Computed values

RPBE//r2SCAN+rVV10 run on α-cristobalite SiO2(101) with 4.9 single silanols per nm², reaction O-SiH(NMe2)2* + H → O-SiH(NMe2)(NMeCH2)* + H2 (hydrogen abstraction by a radical; following O-H* + SiH(NMe2)3 → O-SiH(NMe2)2* + HNMe2; the grafted Si is bonded to one O of the surface), 1.63 nm² cell (remark: not checked against measurements) finished: activation barrier (from the adsorbed state) = 0.00 eV, transition-state energy (relative to the separated reactants) = 0.08 eV, reverse barrier (from the adsorbed products) = 0.56 eV, overall barrier (largest rise from any state to a later one, desorption included) = 0.08 eV
rev-vdW-DF2//r2SCAN+rVV10 run on amorphous Al2O3 with 7.2×10¹⁴ OH/cm², reaction SiMe2(nOct)(NMe2) → SiMe2(nOct)* + NMe2* (SiMe2(nOct)(NMe2) = (dimethylamino)dimethyl(octyl)silane), lateral cell area: 2.22 nm² (remark: r2SCAN+rVV10 missed its lab check on barriers; a lower path may exist; crowded by its periodic images; one patch of a glass that a learned potential made; the slab has a lower form) finished: activation barrier (from the adsorbed state) = 1.99 eV
HSE06-D3(BJ)//r2SCAN+rVV10 run on otherwise Cl-covered Si(001)-2×1, reaction C2H4(g) → C2H4* (addition to dangling bonds; one C atom bonds to each site) at the two atoms of one dimer (bare Ge and bare Ge), 2.36 nm² cell (remark: r2SCAN+rVV10 missed its lab check on barriers) finished: activation barrier (from the adsorbed state) = 0.31 eV, transition-state energy (relative to the separated reactants) = -0.71 eV, reverse barrier = 1.11 eV
rev-vdW-DF2//r2SCAN+rVV10 run on amorphous TiO2 with 4.1 OH per nm², reaction O-H* + RuCp2 → O-Ru(C5H5)* + CpH (RuCp2 = bis(cyclopentadienyl)ruthenium), 1.46 nm² cell (remark: r2SCAN+rVV10 missed its lab check on barriers; one patch of a glass that a learned potential made) finished: activation barrier (from the adsorbed state) = 1.52 eV, transition-state energy (relative to the separated reactants) = 0.59 eV